Computed values

[MACE-MPA-0 (machine-learned potential)] SnSiO4 (Pmmm): bulk modulus B0 = 212 GPa
[PET-MAD-S 1.6 (machine-learned potential)] Cu2In2SSe3 (C2): heat of formation = -0.58 eV per atom
[PBE] RhCu intermetallic (No. 187): N(E) within ~0.4 eV of EF = 1.221 states/eV per atom, spin polarisation in the vicinity of the Fermi level = -16.75 %, maximum local spin moment = 0.345 μB
[PET-MAD-S 1.6 (machine-learned potential)] KGaF4 (potassium gallium fluoride) (No. 119): bulk modulus B0 = 28 GPa